Simulation summary

Ru(cyclo[CH2CHCHCHCHCH])(PhEt) adsorbed on Ru(10-11), PhEt: ethylbenzene / rev-vdW-DF2 (remark: an adsorbate's ring lies on the surface, and has nearly left its metal) / shortest adsorbate-surface Ru-Ru bond length 2.32 Å / d_min(C–Ru), adsorbate C to surface Ru 2.13 Å / longest C-C bond length in the adsorbate 1.53 Å / longest Ru-C bond length in the adsorbate 2.18 Å